DFT results

bare tungsten(110), reaction [C6H13S]* + HfCp(NMe2)3 → NMe2* + [C6H13S]Hf(C5H5)(NMe2)2 (HfCp(NMe2)3 = (cyclopentadienyl)tris(dimethylamido)hafnium) at a full inhibitor layer of hexanethiol (bound by HexSH → C6H13S* + ½ H2; 6.1 per nm²), 1.48 nm² cell, gas at 10 Pa / transition-state theory on rev-vdW-DF2//r2SCAN+rVV10 (remark: not checked against measurements; from a constrained structure, not a true saddle; the final products' energy is unknown; with estimated vibrations) / base-10 logarithm of the per-site net rate in s⁻¹ at 150 °C, assuming no competing reactions -176.6 / base-10 logarithm of the per-site net rate in s⁻¹ at 250 °C, assuming no competing reactions -144.2 / base-10 logarithm of the per-site net rate in s⁻¹ at 350 °C, assuming no competing reactions -122.2
gas-phase dissociative ionization e⁻ + AsH2(vinyl) → AsH(vinyl) + H⁺ + 2 e⁻ / B2GP-PLYP-D3(BJ)//ωB97X-D3(BJ) (remark: not checked against measurements) / thermochemical threshold E_th(0 K) 16.47 eV
low-density a-InGaZnO4 model with ρ = 5.53 g·cm⁻³, Ga atom (bonded to 4 O; 3.30 Å from the defect) at an O vacancy holding two H (charge 0; as two H on metals; the missing O was bonded to 4 In; nearest metals In at 2.1 Å, In at 2.3 Å, In at 2.3 Å, In at 2.5 Å and Zn at 3.5 Å) / r²SCAN (remark: not checked against measurements; a learned potential made the glass; the structure isn't a minimum in HSE06; with the core hole its sign may differ) / Ga 1s binding energy shift without final-state effects, relative to the Ga average in the defect-free film 0.04 eV / initial-state Ga 1s core-level shift (CLS) from the same atom's binding energy in the pristine structure -0.17 eV
gas-phase reaction Si(CH3)3(N(C(CH3)(NCH(CH3)2))(CH(CH3)2)) → Si(CH3)3(N(C(CH3)(NH))(CH(CH3)2)) + CH3CHCH2 / r2SCAN-D4//PBE0-D3(BJ) (remark: not checked against measurements; a species has a lower, rearranged form) / 298 K enthalpy of reaction 76.7 kJ/mol